DFT results

crystal; symmetry; functional; remark; result
Ba₂ZnB₂S₆; C2/m; r²SCAN; elastically unstable; crystal density 3.71 g/cm3
Ba2InV3O11; P21/c; r²SCAN; -; "hole effective mass along the b axis 3.6 m₀; hole effective mass along [001] 28 m₀"